Calculated properties

vacuum-separated HfO2 (101) slab containing 8 cation planes and constructed from the tetragonal structure (space group P42/nmc), 4 oxygen per 45 Å² of each face exchanged for 2 fluorine apiece, indices for lattice parameters 3.6, 3.6 and 5.2 Å by r2SCAN+rVV10 (remark: not checked against measurements; it may have no barrier to the lower form; only metastable; the k-mesh can miss a band edge) → ionisation energy I measured to the upper of the slab's two vacuum levels 8.29 eV, ionization potential (IP) at the face with the lower vacuum level 8.14 eV, higher-vacuum-level-side electron affinity 3.55 eV, lower-vacuum-level-side electron affinity 3.40 eV, calculated energy band gap (counting any surface states) 4.74 eV